Crystal; Case; Functional; Remark; N 1s core-level shift relative to N bonded to 2 C and Zr in gas-phase ZrCp(NMe2)3 [eV]
clean (0001)-oriented α-Al₂O₃ surface; "N atom (bonded to 2 C and Zr, and to Al of the surface; one of 2 alike) of intact adsorbed ZrCp(NMe2)3, surface coverage 0.73 nm⁻²"; HSE06 ΔSCF on r2SCAN+rVV10 geometries; "not checked against measurements; partly dissociated, with a bond stretched by over 18%; at best metastable, as a reacted form is lower"; 0.47